Computed values

Crystal	Space group	System	Method	Voronoi spin population of the atom [electrons]
Si2N2O	Cmc2_1, orthorhombic	Al–H defect pair (Al_Si–H_i), charge +1, spin 1/2, about C1 symmetry, nucleus: Si with 1 O at 1.61 Å and 3 N at 1.70 to 1.77 Å, 1.77 Å from the atom with the most spin	PBEsol on HSE06 geometries	0.000